Simulation summary

Compound  Space group  Functional  Result
ZrSn2Se6  P-3m1  r2SCAN+rVV10  density 5.68 g/cm³; cohesive energy 4.05 eV/atom
Hf₅B₂  Cmmm  r²SCAN  density 12.69 g/cm³; energy above competing phases 75 meV/atom; cohesive energy 6.70 eV/atom; states at Fermi level 0.75 per eV per atom